Computed values

PET-MAD-S 1.6 (machine-learned potential) run on Hf1 N4 Nb2 Zr1 (Pmm2) finished: energy of mixing from ZrNbN2 and HfNbN2 in the P3m1 structure = -1.118 meV/atom